Simulation summary

- bare TiN(100), surface Ti atom (bonded to 5 N, and to N of the adsorbate; 0.2 Å below the adsorbate-free surface's top heavy atom) beside reacted trisilylamine (rearranged), coverage 0.86 per nm²: r²SCAN ΔSCF on r²SCAN+rVV10 geometries (remark: its lab check passed, but had no case like this; other products may be lower) Ti 2p3/2 CLS relative to the substrate component -0.11 eV, initial-state contribution to the substrate-referenced titanium 2p3/2 binding-energy shift -0.09 eV, final-state relaxation term in BE(Ti 2p3/2) − BE(substrate Ti 2p3/2) -0.02 eV
- periclase (magnesium monoxide), missing Mg atom, charge +2, spin 2, about D4h symmetry, nucleus: Mg with 6 O at 2.07 to 2.14 Å, 2.14 Å from the atom with the most spin, mean of 8 alike: r²SCAN on HSE06 geometries (remark: HSE06, which gave the structure, may spread the hole too far) ²⁵Mg quadrupolar coupling constant C$_Q$ 1.66 MHz, site spin magnetisation (Voronoi-cell integration) -0.007 electrons